| formula | symmetry | theory | electron effective mass [electron masses] |
|---|---|---|---|
| sodium rhodium vanadium sulfide Na4Rh3VS8 | R-3m, No. 166 | r2SCAN | 3.70 |